Calculated properties

rhombohedral PtAg (space group R-3m) | DFT-HSE06 (remark: doubtful: it includes the strain energy of another functional's geometry) | formation energy per atom 0.0 eV atom⁻¹
rhombohedral ScInO (space group R-3m) | MACE-MPA-0 (machine-learned potential) | formation energy per atom -2.1 eV atom⁻¹
hexagonal PtAuAg2 (space group P-6m2) | DFT-PBEsol | formation energy per atom 0.0 eV atom⁻¹
orthorhombic Au2Al (space group Pnma) | MACE-MPA-0 (machine-learned potential) | formation energy per atom -0.3 eV atom⁻¹ [experiment: Au2Al (γ): formation enthalpy -0.3617 eV/atom]
cubic Nb2WMo (space group Fm-3m) | DFT-PBEsol | formation energy per atom -0.1 eV atom⁻¹
tetragonal Nb5Pd4Au (space group P4/mmm) | BEEF-vdW (remark: doubtful: it includes the strain energy of another functional's geometry) | formation energy per atom -0.2 eV atom⁻¹
orthorhombic MnFe3Co (space group Imm2) | DFT-r2SCAN (remark: doubtful: it includes the strain energy of another functional's geometry) | formation energy per atom 0.3 eV atom⁻¹
monoclinic Zn4Ga5Al2 (space group C2/m) | DFT-r2SCAN (remark: doubtful: it includes the strain energy of another functional's geometry) | formation energy per atom 0.1 eV atom⁻¹
RhAg2F8 (space group C2/m) | DFT-r2SCAN (remark: doubtful: it includes the strain energy of another functional's geometry) | formation energy per atom -1.5 eV atom⁻¹
rhombohedral Ca2Ir3Rh (space group R-3m) | PET-MAD-S 1.6 (machine-learned potential) | formation energy per atom -0.5 eV atom⁻¹
monoclinic RhSbSe4 (space group C2/m) | PET-MAD-S 1.6+D3(BJ) (machine-learned potential) | formation energy per atom -0.4 eV atom⁻¹
Mo2CoRh3Cu2 (space group C222) | DFT-PBEsol (remark: doubtful: it relaxed to a cell whose proportions differ from the given one's by over 8%) | formation energy per atom -0.1 eV atom⁻¹
monoclinic CuAgZnSiS2Te2 (space group C2) | DFT-PBEsol | formation energy per atom -0.3 eV atom⁻¹
tetragonal FrNa2AsS4 (space group I-42m) | r²SCAN+D3(BJ) | formation energy per atom -1.0 eV atom⁻¹
monoclinic Zr2SnTiTe8 (space group C2/m) | rev-vdW-DF2 | formation energy per atom -0.6 eV atom⁻¹
triclinic AgAu3O6 (space group P1) | DFT (LDA) (remark: doubtful: it includes the strain energy of another functional's geometry) | formation energy per atom -0.3 eV atom⁻¹
tetragonal Mg2Pt5AsP (space group P4mm) | DFT-HSE06 (remark: doubtful: it includes the strain energy of another functional's geometry) | formation energy per atom -0.7 eV atom⁻¹
Ni4Al (space group I4/m) | r²SCAN+rVV10 | formation energy per atom -0.3 eV atom⁻¹
rhombohedral Sn3PtS8 (space group R-3m) | LAK (remark: doubtful: it includes the strain energy of another functional's geometry) | formation energy per atom -0.5 eV atom⁻¹
orthorhombic RbKPtTe2 (space group Imm2) | SevenNet-l3i5+D3(BJ) (machine-learned potential) | formation energy per atom -0.8 eV atom⁻¹
orthorhombic CaMg5ZnCu (space group Imm2) | DFT (LDA) | formation energy per atom -0.1 eV atom⁻¹
Ru4Co (space group R-3m) | DFT-PBEsol | formation energy per atom 0.2 eV atom⁻¹
Pb3SSe2 (space group P21/m) | TPSS (remark: doubtful: it includes the strain energy of another functional's geometry) | formation energy per atom -0.6 eV atom⁻¹
RuNi4 (space group Immm) | BEEF-vdW (remark: doubtful: it includes the strain energy of another functional's geometry) | formation energy per atom 0.1 eV atom⁻¹